Computed values

When a Ga atom (neighbours O at 1.95, 1.97, 2.05, 2.07 and 2.07 Å; H at 1.70 Å; nearest metal Ga at 3.02 Å; 1.7 Å from the defect) at interstitial H (charge -1; as H on metal; nearest metals Ga at 1.7 Å, Zn at 1.8 Å, Ga at 2.9 Å, Zn at 2.9 Å and Ga at 3.2 Å) in am-InGaZnO4 is calculated with HSE06 on r2SCAN geometries (remark: such values missed their lab check; a learned potential made the glass; usually not the lowest form at this charge), the ⁷¹Ga quadrupolar coupling constant C_Q is 7.6 MHz and the EFG asymmetry parameter η is 0.62.